Simulation summary

Q: What does PET-OMat-S (machine-learned potential) give for Ca2CdBi2 (Cmc21)?
A: The lowest Γ-point phonon frequency excluding acoustic modes (imaginary reported as negative) is 38.66 cm⁻¹.

Task: estimate the r²SCAN result for ZnH4O2Br2 (#12).
Answer: lowest Γ-point phonon frequency excluding acoustic modes (imaginary reported as negative) -106.5 cm⁻¹, mean clamped-ion dielectric constant 3.037 and directionally averaged long-wavelength refractive index 1.743

Task: estimate the EAM (force field) result for Mo2Ag2Cu (I4mm) (at 12 GPa) (remark: doubtful: it relaxed to a cell whose proportions differ from the given one's by over 8%).
Answer: lowest Γ-point phonon frequency excluding acoustic modes (imaginary reported as negative) 88.45 cm⁻¹

Q: What does PET-OMAD-S (machine-learned potential) give for Mo2MgO4 (#227) (under an applied pressure of 12 GPa)?
A: The lowest Γ-point phonon frequency excluding acoustic modes (imaginary reported as negative) is -382.2 cm⁻¹.

Task: estimate the GGA-PBEsol result for CoIrV (#194) (+1.5% biaxial strain parallel to (0001)).
Answer: lowest Γ-point phonon frequency excluding acoustic modes (imaginary reported as negative) 104.3 cm⁻¹

Q: What does PET-OMAD-S (machine-learned potential) give for Si5Ge (#156)?
A: The lowest Γ-point phonon frequency excluding acoustic modes (imaginary reported as negative) is 77.31 cm⁻¹.

Task: estimate the PET-OMat-S (machine-learned potential) result for BiIrTi6 (#200) (+0.5% biaxial strain parallel to (001)).
Answer: lowest Γ-point phonon frequency excluding acoustic modes (imaginary reported as negative) 96.09 cm⁻¹

Q: What does HISS+SOC give for D022 TaAl3 (I4/mmm) (-1% biaxial strain in the (001) plane)?
A: The lowest Γ-point phonon frequency excluding acoustic modes (imaginary reported as negative) is 172.6 cm⁻¹.

Task: estimate the AM05 result for InCdRh2 (#123).
Answer: lowest Γ-point phonon frequency excluding acoustic modes (imaginary reported as negative) 136.3 cm⁻¹

Q: What does r²SCAN give for ZnFe2MnN (#123) (+2% (110) biaxial strain, out-of-plane dimension fixed)?
A: The lowest Γ-point phonon frequency excluding acoustic modes (imaginary reported as negative) is 130.8 cm⁻¹.

Task: estimate the r²SCAN result for PdV2BaO8 (#147).
Answer: lowest Γ-point phonon frequency excluding acoustic modes (imaginary reported as negative) 78.53 cm⁻¹, mean clamped-ion dielectric constant 5.235, directionally averaged long-wavelength refractive index 2.288 and birefringence Δn (n_e − n_o) -0.264

Q: What does r²SCAN give for half-Heusler BiRhZr (+2% biaxial strain parallel to (001))?
A: The lowest Γ-point phonon frequency excluding acoustic modes (imaginary reported as negative) is 146.4 cm⁻¹.